{"formula": "CaPtP", "sg": "Pmc2_1", "xc": "PET-OMat-S (machine-learned potential)", "formation energy per atom [eV atom⁻¹]": -1.1}
{"formula": "CdMnSi", "sg": "P4/nmm", "xc": "PBEsol", "formation energy per atom [eV atom⁻¹]": -0.1}
{"formula": "Y6GeTe3Se2", "sg": "C2/m", "xc": "MACE-MPA-0 (machine-learned potential)", "formation energy per atom [eV atom⁻¹]": -1.5}
{"formula": "Hf2Nb3RuN6", "sg": "Amm2", "xc": "HSE06", "formation energy per atom [eV atom⁻¹]": -1.0}
{"formula": "SnGe2", "sg": "P6_222", "xc": "HSE06", "remark": "doubtful: it includes the strain energy of another functional's geometry", "formation energy per atom [eV atom⁻¹]": 0.4}
{"formula": "K4In4Po3Te", "sg": "Cm", "xc": "PBEsol", "formation energy per atom [eV atom⁻¹]": -0.5}
{"formula": "La4Hf2O", "sg": "I4/mmm", "xc": "PBEsol", "formation energy per atom [eV atom⁻¹]": -0.4}
{"formula": "Hg2Sn2SeTe3", "sg": "C2/m", "xc": "MACE-MPA-0 (machine-learned potential)", "formation energy per atom [eV atom⁻¹]": -0.2}
{"formula": "Hf6ScGaN", "sg": "F-43m", "xc": "r²SCAN", "formation energy per atom [eV atom⁻¹]": -0.5}
{"formula": "Ti3SiGe", "sg": "Cmcm", "xc": "r²SCAN", "formation energy per atom [eV atom⁻¹]": -0.5}
{"formula": "KCNSe", "sg": "Pbcm", "xc": "SevenNet-0 (machine-learned potential)", "formation energy per atom [eV atom⁻¹]": -0.4}
{"formula": "BaLi2Si", "sg": "P63/mmc", "xc": "r²SCAN", "formation energy per atom [eV atom⁻¹]": -0.3}